Calculated properties

Pd5Te (C2/m), (010) surface, 11.9 Å film by r²SCAN => density of states within about 0.2 eV of the Fermi level 0.589 states/eV per atom
NbNiAs (No. 62), (100) surface, 9.4 Å thick film by TM => density of states within about 0.2 eV of the Fermi level 0.680 states/eV per atom
Hf2PSe2 (No. 166) by OFR2 => density of states within about 0.2 eV of the Fermi level 0.296 states/eV per atom
Ir2MnTe6, thin film exposing the (010) face, ca. 8 Å thick, in the ordered crystal's own setting, outermost Ir sites occupied by Ru by r²SCAN => density of states within about 0.2 eV of the Fermi level 0.493 states/eV per atom, spin polarisation near the Fermi level 7.82 %, largest spin moment on one atom 3.632 μB
W2Mo5 (No. 139) by r2SCAN+SOC (remark: doubtful) => density of states within about 0.2 eV of the Fermi level 0.478 states/eV per atom
Zr3IrGa5 (No. 189) by r2SCAN+SOC => density of states within about 0.2 eV of the Fermi level 0.366 states/eV per atom
Sr3NiAg (No. 12), (110) surface, 12.0 Å thick film by r²SCAN => density of states within about 0.2 eV of the Fermi level 0.796 states/eV per atom
Ni4ZnO5, thin film exposing the (001) face, ≈7-Å-thick layer, film plane {110} in the underlying cubic frame by PBEsol (remark: not the ground state) => density of states within about 0.2 eV of the Fermi level 0.646 states/eV per atom, spin polarisation near the Fermi level -26.76 %, largest spin moment on one atom 1.278 μB